First-principles data

With r2SCAN, against HSE06's band edges, we obtain for the hydrogen interstitial in Cs2LiNbO4 (cesium lithium niobium oxide) in Cmc21 a donor energy level below the bottom of the conduction band of 1.99 eV, a depth of the deepest CTL from the closest band edge of 1.99 eV, an acceptor CTL w.r.t. VBM of 3.82 eV and a ΔE_form(H_i, q = +1, E_F = E_VBM) for a H2 gas reservoir of -1.98 eV.
Calculations on substitutional scandium on the zirconium site in Zr3O3N2 in Cmcm with r2SCAN, against HSE06's band edges yield a donor energy level below the bottom of the conduction band of 3.21 eV, a depth of the deepest CTL from the closest band edge of 0.87 eV and a dopant acceptor ionization energy E_A − E_V of 0.87 eV.
Calculations on interstitial C in In3GaO6 in R-3 with a hydrogen-like model (on r2SCAN's band mass) (remark: a hydrogen-like estimate) yield a donor energy level below the bottom of the conduction band of 0.02 eV.
Calculations on substitutional palladium on the indium site in CuAu-I ordered GaInAs2 in P-4m2 with r2SCAN+rVV10, against HSE06's band edges yield a donor energy level below the bottom of the conduction band of 0.59 eV, an acceptor CTL w.r.t. VBM of 0.56 eV and a depth of the deepest CTL from the closest band edge of 0.14 eV.
With r2SCAN, against HSE06's band edges, we obtain for substitutional palladium on the indium site in WZ InP a donor energy level below the bottom of the conduction band of 1.25 eV, an acceptor CTL w.r.t. VBM of 0.72 eV and a depth of the deepest CTL from the closest band edge of 0.70 eV.
Calculations on interstitial C in zinc-blende CdS in F-43m with r2SCAN, against HSE06's band edges yield a donor energy level below the bottom of the conduction band of 0.39 eV and a depth of the deepest CTL from the closest band edge of 0.75 eV.
Calculations on substitutional bromine on the selenium site in orthorhombic SiSe2 with r2SCAN+rVV10, against HSE06's band edges yield a donor energy level below the bottom of the conduction band of 1.15 eV, an acceptor CTL w.r.t. VBM of 2.03 eV and a depth of the deepest CTL from the closest band edge of 1.15 eV.
With r2SCAN, against HSE06's band edges, we obtain for the nitrogen interstitial in BeAg2SiS4 in I-4 a donor energy level below the bottom of the conduction band of 2.58 eV, an acceptor CTL w.r.t. VBM of 1.87 eV and a depth of the deepest CTL from the closest band edge of 1.51 eV.
With a hydrogen-like model (on r2SCAN+rVV10's band mass), we obtain for the boron interstitial in BiSbTe3 in R3m (remark: a hydrogen-like estimate) a donor energy level below the bottom of the conduction band of 0.00 eV.
Calculations on the sulfur interstitial in orthorhombic TiBaO3 with r2SCAN, against HSE06's band edges yield a donor energy level below the bottom of the conduction band of 1.63 eV and a depth of the deepest CTL from the closest band edge of 1.63 eV.
With r2SCAN, against HSE06's band edges, we obtain for substitutional iron on the silicon site in quartz (SiO2) in P3221 a donor energy level below the bottom of the conduction band of 6.56 eV, an acceptor CTL w.r.t. VBM of 2.88 eV, a depth of the deepest CTL from the closest band edge of 2.88 eV, a defect emission peak energy of 3.67 eV and a classical carrier capture barrier ΔE_b of 2.73 eV.
With r2SCAN+rVV10, against HSE06's band edges, we obtain for substitutional vanadium on the indium site in MgIn2SnAs4 (magnesium indium tin arsenide) in I-42m a donor energy level below the bottom of the conduction band of 0.90 eV and a depth of the deepest CTL from the closest band edge of 0.01 eV.
Calculations on interstitial H in CsAg3S2 in C2/m with r2SCAN, against HSE06's band edges yield a donor energy level below the bottom of the conduction band of 0.18 eV, a depth of the deepest CTL from the closest band edge of 0.18 eV, an acceptor CTL w.r.t. VBM of 1.13 eV and a H⁺ interstitial formation energy at the valence band edge of 0.40 eV.
Calculations on Cl vacancy in Ac(CN2)Cl in P21/m with r2SCAN+rVV10, against HSE06's band edges yield a donor energy level below the bottom of the conduction band of 1.60 eV, an acceptor CTL w.r.t. VBM of 4.27 eV and a depth of the deepest CTL from the closest band edge of 1.60 eV.
Calculations on substitutional arsenic on the selenium site in Mg3CdSe4 (magnesium cadmium selenide) in P-43m with r2SCAN+rVV10, against HSE06's band edges yield a donor energy level below the bottom of the conduction band of 2.45 eV, an acceptor CTL w.r.t. VBM of 1.32 eV and a depth of the deepest CTL from the closest band edge of 1.32 eV.
Calculations on the bromine interstitial in realgar (As4S4) in P21/c with r2SCAN+rVV10, against HSE06's band edges yield a donor energy level below the bottom of the conduction band of 1.29 eV, an acceptor CTL w.r.t. VBM of 0.96 eV and a depth of the deepest CTL from the closest band edge of 0.96 eV.
With r2SCAN, against HSE06's band edges, we obtain for the sodium interstitial in triclinic NbBiO4 a donor energy level below the bottom of the conduction band of 0.43 eV and a depth of the deepest CTL from the closest band edge of 0.43 eV.
Calculations on substitutional chromium on the indium site in InAlP2 (indium aluminum phosphide) in P-4m2 with r2SCAN, against HSE06's band edges yield a donor energy level below the bottom of the conduction band of 1.76 eV, an acceptor CTL w.r.t. VBM of 1.27 eV and a depth of the deepest CTL from the closest band edge of 1.00 eV.
With r2SCAN, against HSE06's band edges, we obtain for Pd on Ag's site in Ag2CdSiS4 in Pmn21 a donor energy level below the bottom of the conduction band of 1.62 eV, a depth of the deepest CTL from the closest band edge of 0.89 eV, an acceptor CTL w.r.t. VBM of 1.32 eV, a classical carrier capture barrier ΔE_b of 0.33 eV and an acceptor-related emission peak energy of 0.81 eV.
Calculations on interstitial Li in As2Se2S in C2/m with r2SCAN+rVV10, against HSE06's band edges yield a donor energy level below the bottom of the conduction band of 0.14 eV, an acceptor CTL w.r.t. VBM of 0.97 eV and a depth of the deepest CTL from the closest band edge of 0.14 eV.
With r2SCAN, against HSE06's band edges, we obtain for Ga on Mg's site in Mg6NiO8 in Fm-3m a donor energy level below the bottom of the conduction band of 1.03 eV, a depth of the deepest CTL from the closest band edge of 1.03 eV, a defect emission peak energy of 1.31 eV and a classical carrier capture barrier ΔE_b of 0.51 eV.
With r2SCAN+rVV10, against HSE06's band edges, we obtain for substitutional arsenic on the selenium site in C6H4B2N2SeCl6 in C2/c a donor energy level below the bottom of the conduction band of 1.97 eV, an acceptor CTL w.r.t. VBM of 1.67 eV and a depth of the deepest CTL from the closest band edge of 0.94 eV.
Calculations on the calcium interstitial in beta-SnS in Cmcm with a hydrogen-like model (on r2SCAN+rVV10's band mass) (remark: a hydrogen-like estimate) yield a donor energy level below the bottom of the conduction band of 0.00 eV and a depth of the deepest CTL from the closest band edge of 0.00 eV.
Calculations on the magnesium interstitial in fergusonite NbLuO4 with r2SCAN, against HSE06's band edges yield a donor energy level below the bottom of the conduction band of 0.82 eV and a depth of the deepest CTL from the closest band edge of 1.21 eV.